r²SCAN gives tetragonal BaZnIn$_{2}$Al (I-4m2, no. 119) a volume of 26.2 Å³/atom.
r²SCAN predicts that Ti4BiSb (Cmmm) has a volume of 18.8 Å³/atom.
r²SCAN predicts that monoclinic Na$_{2}$MgZnF$_{6}$ (P2$_{1}$/c, no. 14) has a volume of 11.3 Å³/atom.
r²SCAN predicts that orthorhombic ScHfGe$_{2}$ (Amm2, no. 38) has a volume of 18.5 Å³/atom.